{"formula": "gaseous Mo(O)H", "case": "name: hydridooxomolybdenum", "xc": "PBE0-D3(BJ)//ωB97X-D3(BJ)", "remark": "the doublet is spin-contaminated, so the true gap may differ much", "electronic energy of the doublet relative to the quartet [eV]": 0.46}
{"formula": "gaseous WBr4⁻", "case": "quartet, anion of: tungsten tetrabromide", "xc": "ωB97M-V//ωB97X-D3(BJ)", "remark": "the doublet is spin-contaminated, so the true gap may differ much", "electronic energy of the doublet relative to the quartet [eV]": 0.39}
{"formula": "gaseous Mo(cod)⁺", "case": "quartet, cation of: (1,5-cyclooctadiene)molybdenum", "xc": "B2GP-PLYP-D3(BJ)//ωB97X-D3(BJ)", "remark": "a ground state's spin is unsure", "electronic energy of the doublet relative to the quartet [eV]": -0.03}
{"formula": "gaseous WSCl", "case": "name: chlorosulfidotungsten", "xc": "B2GP-PLYP-D3(BJ)//ωB97X-D3(BJ)", "remark": "the doublet is spin-contaminated, so the true gap may differ much", "electronic energy of the doublet relative to the quartet [eV]": 0.43}
{"formula": "gaseous Fe(C6H6)⁻", "case": "quartet, anion of: (benzene)iron", "xc": "ωB97M-V//ωB97X-D3(BJ)", "remark": "the doublet is spin-contaminated, so the true gap may differ much; a ground state's spin is unsure; spin-contaminated", "electronic energy of the doublet relative to the quartet [eV]": 0.14}
{"formula": "gaseous B(CO)", "case": "name: carbonylboron", "xc": "ωB97M-V//ωB97X-D3(BJ)", "electronic energy of the doublet relative to the quartet [eV]": 0.33}
{"formula": "gaseous MoCl4(NCMe)⁻", "case": "quartet, anion of: (acetonitrile)tetrachloromolybdenum", "xc": "r²SCAN-D4//ωB97X-D3(BJ)", "remark": "the doublet is spin-contaminated, so the true gap may differ much", "electronic energy of the doublet relative to the quartet [eV]": 0.50}
{"formula": "gaseous TaF2", "case": "name: tantalum difluoride", "xc": "r²SCAN-D4//ωB97X-D3(BJ)", "remark": "the doublet is spin-contaminated, so the true gap may differ much; a ground state's spin is unsure", "electronic energy of the doublet relative to the quartet [eV]": 0.12}
{"formula": "gaseous Rh(NH2)⁺", "case": "quartet, cation of: amidorhodium", "xc": "PBE0-D3(BJ)//ωB97X-D3(BJ)", "remark": "the doublet is spin-contaminated, so the true gap may differ much", "electronic energy of the doublet relative to the quartet [eV]": 0.27}
{"formula": "gaseous WF2Cl", "case": "name: chlorodifluorotungsten", "xc": "ωB97M-V//ωB97X-D3(BJ)", "remark": "the doublet is spin-contaminated, so the true gap may differ much", "electronic energy of the doublet relative to the quartet [eV]": 0.16}
{"formula": "gaseous RuCl(CO)", "case": "name: carbonylchlororuthenium", "xc": "r²SCAN-D4//ωB97X-D3(BJ)", "remark": "a ground state's spin is unsure", "electronic energy of the doublet relative to the quartet [eV]": 0.16}
{"formula": "gaseous VOF⁻", "case": "quartet, anion of: fluorooxovanadium", "xc": "B2GP-PLYP-D3(BJ)//ωB97X-D3(BJ)", "remark": "the doublet is spin-contaminated, so the true gap may differ much", "electronic energy of the doublet relative to the quartet [eV]": 0.46}
{"formula": "gaseous IrF⁺", "case": "quartet, cation of: iridium monofluoride", "xc": "r²SCAN-D4//ωB97X-D3(BJ)", "remark": "the doublet is spin-contaminated, so the true gap may differ much", "electronic energy of the doublet relative to the quartet [eV]": 0.41}
{"formula": "gaseous Mo(CO)(N2)⁻", "case": "quartet, anion of: carbonyl(dinitrogen)molybdenum", "xc": "ωB97M-V//ωB97X-D3(BJ)", "remark": "the doublet is spin-contaminated, so the true gap may differ much; a ground state's spin is unsure; spin-contaminated", "electronic energy of the doublet relative to the quartet [eV]": 0.07}
{"formula": "gaseous Ru(NH2)2⁻", "case": "quartet, anion of: diamidoruthenium", "xc": "B2GP-PLYP-D3(BJ)//ωB97X-D3(BJ)", "remark": "a structure keeps a stray imaginary mode", "electronic energy of the doublet relative to the quartet [eV]": 0.23}
{"formula": "gaseous WOF", "case": "name: fluorooxotungsten", "xc": "B2GP-PLYP-D3(BJ)//ωB97X-D3(BJ)", "remark": "the doublet is spin-contaminated, so the true gap may differ much", "electronic energy of the doublet relative to the quartet [eV]": 0.44}